Simulation summary

Calculations on N24 Ta16 Ti1 Zr3 (P312) with r²SCAN yield a shear modulus of 197 GPa and an E of 483 GPa. Calculations on β-Ti3Au (Pm-3n) with r²SCAN yield a shear modulus of 77 GPa and an E of 196 GPa. Calculations on Ca2V2O7 (P-1) with r²SCAN yield a shear modulus of 42 GPa and an E of 106 GPa. With r2SCAN+rVV10, we obtain for Ag1 Au1 Cs2 (Fm-3m) a shear modulus of 7 GPa and an E of 19 GPa. With r2SCAN+rVV10, we obtain for Pb1 Sr3 Te4 (Pm-3m) a shear modulus of 23 GPa and an E of 57 GPa. With r2SCAN+rVV10, we obtain for B4 Mo1 S1 Se11 W3 (P-3m1) a shear modulus of 30 GPa and an E of 75 GPa. With r2SCAN+rVV10, we obtain for rocksalt manganese monosulfide a shear modulus of 49 GPa and an E of 124 GPa. Calculations on In1 Na1 Se2 (R-3m) with r2SCAN+rVV10 yield a shear modulus of 29 GPa and an E of 71 GPa. With r²SCAN, we obtain for Na2TaNbO4 (Pmma) a shear modulus of 115 GPa and an E of 281 GPa. Calculations on ThMo6Se2S6 (R-3) with r²SCAN yield a shear modulus of 56 GPa and an E of 141 GPa. With r²SCAN, we obtain for Be1 Co3 Si4 (R-3m) a shear modulus of 95 GPa and an E of 247 GPa. Calculations on Pb3Cu8ZnO8 (C2) with r2SCAN+U yield a shear modulus of 18 GPa and an E of 50 GPa.